| Formula | System | Functional | Remark | Result |
|---|---|---|---|---|
| the aqueous oxidation of the Ge-H bond of Ge(GeH3)3-H (a cluster model of germanium) by peracetic acid with HF | 3 further explicit waters, etchant at 1 mol/L, its parts already together, one-step oxidation | ωB97M-V/C-PCM//B3LYP-D4 | this method missed its lab check; probably too high, as this functional overestimates saddles with a long O-O bond | Gibbs energy of activation Δ‡G at 25 °C referenced to the separated reactants (Ge–O and H–O bond making, Ge–H and O–O bond breaking) 136.6 kJ/mol |
| water-induced Zr–O bond scission in aqueous Zr(OH)3-OZr(OH)3 (a molecular model of ZrO2) | extra explicit H2O: 2, medium: pure water, reaction: hydrolysis | ωB97M-V/C-PCM//B3LYP-D4 | this method missed its lab check; in ωB97M-V/SMD it lies below a neighboring minimum, so is no barrier from that side; includes the metal's uptake of water; the metal may hold too few waters; forms with a further bridge, which can be much lower, were left out | free energy barrier to Zr–O bond breaking measured from the isolated reactants at 25 °C -28.9 kJ/mol |
| aqueous cleavage of the Hf-O bond of Hf(OH)3-OAl(OH)2(H2O) (a cluster model of doped or mixed HfO2) by water | extra explicit H2O: 3, medium: pure water, reaction: hydrolysis | LC-ωPBE-D3(BJ)/SMD//B3LYP-D4 | this method missed its lab check; includes the metal's uptake of water; the metal may hold too few waters; forms with a further bridge, which can be much lower, were left out | free energy barrier to Hf–O bond breaking measured from the isolated reactants at 25 °C -21.5 kJ/mol |
| OH⁻-induced splitting of the Nb–N bond in the oxidized niobium nitride surface model NbO(OH)2-NHNbO(OH)2 under aqueous conditions | 3 additional explicit water molecules, 1 M etchant, hydrolysis | r²SCAN-D4/SMD//B3LYP-D4 | this method missed its lab check; includes the metal's uptake of water; the metal may hold too few waters; forms with a further bridge, which can be much lower, were left out | free energy barrier to Nb–N bond breaking measured from the isolated reactants at 25 °C -94.2 kJ/mol; Gibbs free energy of the product complex relative to the separated reactants at 25 °C -166.6 kJ/mol |
| the aqueous oxidation of the Ge-Ge bond of GeH3-GeH3 (a cluster model of germanium) by peracetic acid | 3 further explicit waters, etchant at 1 mol/L, one-step oxidation | r²SCAN-D4/SMD//B3LYP-D4 | this method missed its lab check | Gibbs energy barrier ΔG‡ from separated reactants, Ge-Ge and O-O rupture with 2 Ge-O bonds formed and H transfer, 25 °C 95.5 kJ/mol |
| the aqueous oxidation of the Si-H bond of Si(SiH3)(SnH3)(OH)-H (a cluster model of SiGeSn) by H2O2 | 3 further explicit waters, etchant at 1 mol/L, one-step oxidation | PBE0-D3(BJ)/SMD//B3LYP-D4 | this method missed its lab check | Gibbs energy of activation Δ‡G at 25 °C referenced to the separated reactants (Si–O and H–O bond making, Si–H and O–O bond breaking) 124.9 kJ/mol |
| aqueous Al(NH2)2(NH3)-NHAl(NH2)2(NH3) + OH⁻ reaction (Al–N cleavage, AlN cluster model) | 3 additional explicit water molecules, 1 M etchant, hydrolysis | ωB97M-V/SMD//B3LYP-D4 | this method missed its lab check; includes the metal's uptake of water; the metal may hold too few waters; forms with a further bridge, which can be much lower, were left out | free energy barrier to Al–N bond breaking measured from the isolated reactants at 25 °C -92.1 kJ/mol; Gibbs free energy of the product complex relative to the separated reactants at 25 °C -126.4 kJ/mol |
| aqueous oxidation of the Ge-Ge bond of GeH3-GeH3 (a cluster model of germanium) by H2O2 | one-step oxidation, [etchant] = 1 M, 3 extra explicit H2O | LC-ωPBE-D3(BJ)/SMD//B3LYP-D4 | this method missed its lab check | relative Gibbs energy of the TS referenced to separated reactants (2 Ge-O bonds formed, Ge-Ge bond broken, O-O bond broken, 25 °C) 195.5 kJ/mol |